Simulation summary

Mo_i in a-SiOCN:H (11% H) (total cell charge 0, mean over cells of the lowest-energy site) was studied in HSE06 on r2SCAN geometries (remark: not checked against measurements; the glass is a bond-switching model), where its solution energy relative to a free Mo atom equals -1.76 eV.